{"formula": "bare anatase-phase TiO2 (101) substrate", "case": "surface O atom (bonded to 2 Ti, and to Al of the adsorbate; 0.1 Å above the adsorbate-free surface's top heavy atom) beside intact adsorbed AlMe3, 0.86 nm⁻² coverage", "xc": "r²SCAN+rVV10", "shortest O–Ti bond length [Å]": 1.87, "d_max(O–Ti) [Å]": 1.96, "O(surface)-Al(adsorbate) bond distance [Å]": 1.82}